Simulation summary

At the detailed balance with unit sticking on rev-vdW-DF2 level, Al(N(CH3)2)2Cl adsorbed on Al-terminated NiAl(100) (remark: this method missed its lab check on binding energies) shows a lg(k_des/s⁻¹) at T = 200 °C of -17.2, a lg(k_des/s⁻¹) at T = 300 °C of -10.8 and a lg(k_des/s⁻¹) at T = 400 °C of -6.2. At the detailed balance with unit sticking on RPBE//rev-vdW-DF2 level, CO(ads) on Ni2Al3(10-11) with Al termination (remark: the same calculation in rev-vdW-DF2 missed its lab check on binding energies) shows a lg(k_des/s⁻¹) at T = 200 °C of 9.2, a lg(k_des/s⁻¹) at T = 300 °C of 10.5 and a lg(k_des/s⁻¹) at T = 400 °C of 11.4. At the detailed balance with unit sticking on r2SCAN+rVV10//rev-vdW-DF2 level, AlH2I adsorbed on Al/Cu-terminated η2-CuAl(001) (axes b < c < a) (remark: the same calculation in rev-vdW-DF2 missed its lab check on binding energies) shows a lg(k_des/s⁻¹) at T = 200 °C of -8.0, a lg(k_des/s⁻¹) at T = 300 °C of -3.6 and a lg(k_des/s⁻¹) at T = 400 °C of -0.6. At the detailed balance with unit sticking on RPBE//rev-vdW-DF2 level, CH3OH adsorbed on Si/Ti-terminated C54-TiSi2(131) (axes a < b < c) (remark: the same calculation in rev-vdW-DF2 missed its lab check on binding energies) shows a lg(k_des/s⁻¹) at T = 200 °C of 8.6, a lg(k_des/s⁻¹) at T = 300 °C of 9.8 and a lg(k_des/s⁻¹) at T = 400 °C of 10.6.